Compound	Space group	Case	Functional	Remark	Result
Al2 Cr1 Mn1	-	(110)-oriented film, ca. 10 Å thick, outermost aluminum exchanged for indium	DFT (r2SCAN)	doubtful	calculated bandgap 0.0 eV
In1 Pt7	Fm-3m	-	rev-vdW-DF2	-	density of states within about 0.4 eV of the Fermi energy 1.161 states/eV per atom